Calculated properties

CdI2-type MgCl2, free-standing 2D crystal, 3-layer-thick film; rev-vdW-DF2; cleavage energy 0.20 J/m²
Sb2SSeTe (R3m), sheet, 2 layers; PBE+D3(BJ); cleavage energy 0.42 J/m²
MoReS4 (Cm), sheet, 1 layer; PBE+D3(BJ); cleavage energy 0.58 J/m²
rucklidgeite (PbBi2Te4) (R-3m), sheet, 1 layer; rev-vdW-DF2; cleavage energy 0.34 J/m²
Sb2Se3 (Pnma), free-standing 2D crystal, 1-layer-thick film; PET-OMAD-S+D3(BJ) (machine-learned potential); cleavage energy 0.90 J/m²
In2SeS (Cm), free-standing 2D crystal, 3-layer-thick film; PET-MAD-S 1.6+D3(BJ) (machine-learned potential); cleavage energy 0.50 J/m²
orthorhombic SnSe (Pnma), free-standing 2D crystal, 2-layer-thick film; rev-vdW-DF2 (remark: doubtful); cleavage energy 0.49 J/m²
1T-TaS2 (P-3m1), free-standing 2D crystal, 2-layer-thick film; r²SCAN+D3(BJ); cleavage energy 0.48 J/m²